Calculated properties

WC gives the (010) surface of In2GaAs2Sb (space group Imm2) (19.3 Å film) (remark: doubtful: it includes the strain energy of another functional's geometry) a surface energy of 0.56 J/m².
CHGNet 0.3.0+D3(BJ) (machine-learned potential) predicts that the (11-20) surface plane of CdZnS2 (cadmium zinc sulfide) (space group P3m1) (8.0 Å thick film) has a surface energy of 0.44 J/m².
MACE-MPA-0 (machine-learned potential) predicts that the (010) surface plane of ZrHf3O8 (zirconium hafnium oxide) (space group Cmmm) (6.9 Å thick film) has a surface energy of 0.68 J/m².
BLYP gives α-arsenic tritelluride(100) (space group C2/m) (7.0 Å thick film) (remark: doubtful: it includes the strain energy of another functional's geometry) a surface energy of -0.01 J/m².
PBE predicts that the (010) surface of AgBiS (space group Pnma) (6.6 Å film) has a surface energy of 0.18 J/m².
PBE+D3(BJ) predicts that zinc-blende gallium(III) nitride(110) (9.6 Å thick film) (remark: doubtful: it includes the strain energy of another functional's geometry) has a surface energy of 2.19 J/m².
PW91 gives the (110) surface of ThSi2-type BaGe2 (space group I41/amd) (8.3 Å film) (remark: doubtful: it includes the strain energy of another functional's geometry) a surface energy of 0.49 J/m².
PBE+D4 gives InAl4P3As2(010) (space group Cm) (4.0 Å thick film) (remark: doubtful: it includes the strain energy of another functional's geometry) a surface energy of 0.82 J/m².